r2SCAN+rVV10 predicts that an N atom (in C6H23HfN6Ti; bonded to 2 H and Hf; accepting an H bond from N) of the adsorbed product of the step Hf-N-H* + Ti(NMe2)4 → Hf-N-Ti(NMe2)3* + HNMe2 (earlier: HfCl4 binds at N-H and loses Cl as HCl, then NH3 replaces the grafted group's Cl with NH2, releasing HCl (three times)) on β-Si3N4(0001) with 6.0 NH2 and 6.0 NH per nm² (coverage 0.67 per nm²) (remark: the product may have lower forms) has a shortest bond length N-H of 1.01 Å, a longest bond length N-H of 1.02 Å, a bond length N-Hf of 2.17 Å, a hydrogen-bond length from H to its acceptor (accepted from N) of 1.87 Å and a height above the adsorbate-free surface's top heavy atom of 1.9 Å.